O vacancy near the amorphous SiO2/β-Ga2O3(-201) interface, 1.7 Å into the β-Ga2O3 from interface 2, at a site bonded to 3 Ga, Fermi level at the VBM of β-Ga2O3, against O2 molecules by HSE (remark: one site in one model; a nearby site is lower; a lower state of another sort isn't counted; not converged with the cell's size; not checked against measurements) => E_f (q = +2) -2.07 eV
freestanding 1T-SnSe2 monolayer with one Pt adatom by r2SCAN+rVV10 (remark: the adatom has sunk in, nearly as a split interstitial; such values missed their lab check) => (2+/1+) defect level above the top of the valence band -0.18 eV, (2+/1+) defect level below the bottom of the conduction band 1.29 eV, CTL (+2/+1) w.r.t. vacuum -6.52 eV, (1+/0) defect level above the top of the valence band 0.36 eV, (1+/0) defect level below the bottom of the conduction band 0.75 eV, CTL (+1/0) w.r.t. vacuum -5.98 eV
bare hexagonal La2O3(0001), Si atom (in SiH3; bonded to 3 H, and to O of the surface) of reacted Si2H6 (split into SiH3 (on O) and SiH3 (on La)), coverage 0.83 per nm² by r2SCAN+rVV10 (remark: other products may be lower) => smallest bond length d(Si–H) 1.49 Å, longest Si–H bond length 1.50 Å, Si(adsorbate)-O(surface) bond distance 1.64 Å, z coordinate relative to the highest non-hydrogen atom of the slab without adsorbate 2.1 Å
interstitial H near the interface of pseudomorphic Ge on Si(001), 5.8 Å inside the Ge at interface 1, bonds to 2 Ge in the +1 charge state and to 1 Ge in the -1 charge state, Fermi level at Ge VBM, against molecular H2 by r²SCAN (remark: one site in one model; not checked against measurements) => E_f (q = +1) 1.92 eV, E_f (q = -1) 1.57 eV
near-interface oxygen vacancy in a-La2O3/a-HfO2, z = 0.4 Å into a-HfO2 (z = 0 at interface 2), bonding neighbors: 3 Hf, 1 La by HSE (remark: one site in one model; the glass itself may hold the carrier; this method missed its lab check) => thermodynamic transition level ε(0/-1) relative to the valence band maximum of amorphous La2O3 4.16 eV, EC − Et (0/-1, a-La2O3) 0.57 eV, thermodynamic transition level ε(0/-1) relative to the valence band maximum of amorphous HfO2 4.90 eV, EC − Et (0/-1, a-HfO2) 0.66 eV
three-coordinated Si defect (2 × Si, 1 × O neighbors) near the interface of Si(001) with HfO2, 0.6 Å into the Si from interface 2, the lower (001) face of Si against HfO2, total charge 0, reaction: Si-H → bare Si + H on a nearby anion by r²SCAN (remark: one path at one site in one model; an end point may not be fully relaxed; only H's modes are counted, with one too many at the saddle; the same calculation in HSE06 missed its lab check) => vibrational zero-point term in the forward activation barrier for ¹H -0.068 eV, change in forward barrier height due to zero-point energy, deuterated -0.048 eV, ΔZPE‡_rev (H) -0.138 eV, zero-point vibrational energy correction to the reverse activation barrier, deuterium isotope -0.097 eV, zero-point energy contribution to ΔE of reaction, with hydrogen 0.070 eV, reaction ZPE change, products minus reactants, with D 0.050 eV
wurtzite beryllia, hafnium interstitial (Hf_i), lowest-energy structure on the migration pathway by HSE (remark: a rival form or path lies close; not checked against measurements) => lowest principal elastic dipole moment at charge +2 and EF = Ev (positive sign: defect expands the lattice) 30.0 eV, middle eigenvalue of the elastic dipole tensor, charge state +2, EF at the valence band maximum (positive for lattice expansion) 32.4 eV, highest principal component of the elastic dipole tensor, P_max (charge state +2, Fermi level at the valence band maximum, positive for expansion of the host) 43.0 eV
Si dangling bond (backed by one Ge, one O and one Si) with B in place of the Si near the interface of HfO2/SiO2 on Si0.5Ge0.5(001) strained to Si, interface 1 (upper (001) face of Si0.5Ge0.5 under SiO2), 0.6 Å into Si0.5Ge0.5 by r²SCAN (remark: one site in one model; shallow levels aren't counted) => charge state stable throughout the band gap of Si0.5Ge0.5 0.00 e